r2SCAN+rVV10 on rescaled r2SCAN geometries predicts that fluorine trapped by the tungsten vacancy in WC (P-6m2) (remark: not checked against measurements) has a log10 of the vacancy concentration per host atom required to trap 50% of the F at 100 °C of -48.1, a log10 of the vacancy concentration per host atom required to trap 50% of the F at 400 °C of -27.1 and a log10 of the vacancy concentration per host atom required to trap 50% of the F at 800 °C of -17.4.